First-principles data

formula; symmetry; case; functional; CBM effective mass [m_0]
InAl3P2As2; R3m; -1.5% biaxial strain in the (0001) plane; PBE; 0.34